Calculations on an N atom (in C6H18N3Zr; bonded to 2 C and Zr, and to Hf of the surface; one of 2 alike) of the adsorbed product of the step Zr(NMe2)4 → Zr(NMe2)3* + NMe2* on bare monoclinic HfO2(-111) (coverage 0.76 per nm²) with r2SCAN+rVV10 (remark: the product may have lower forms) yield a minimum N–C bond length of 1.46 angstrom, a maximum N–C bond length of 1.47 angstrom, a d(N–Zr) of 2.21 angstrom, a nitrogen–hafnium bond distance to the surface of 2.31 angstrom and a height relative to the topmost heavy atom of the surface before adsorption of 1.3 angstrom.
Calculations on an N atom (in a molecule with no bond to the surface; bonded to 2 C) of intact adsorbed 1,2,4-triazole on α-cristobalite SiO2(101) with 2.4 OSiMe3 and 2.4 OH per nm² (coverage 0.61 per nm²) with r2SCAN+rVV10 (remark: one of several forms of this termination) yield a minimum N–C bond length of 1.32 angstrom, a maximum N–C bond length of 1.35 angstrom and a height relative to the topmost heavy atom of the surface before adsorption of 0.7 angstrom.
Calculations on an N atom (in C6H18N3Sn; bonded to 2 C and Sn, and to Cu of the surface) of reacted Sn(NMe2)4 (split into C6H18N3Sn (on Cu) and C2H6N (on Cu)) on Cu(100) (clean surface) (adsorbate coverage of 0.99 per nm²) with r2SCAN+rVV10 (remark: other products may be lower) yield a minimum N–C bond length of 1.46 angstrom, a maximum N–C bond length of 1.47 angstrom, a d(N–Sn) of 2.20 angstrom, a nitrogen–copper bond distance to the surface of 2.04 angstrom and a height relative to the topmost heavy atom of the surface before adsorption of 2.2 angstrom.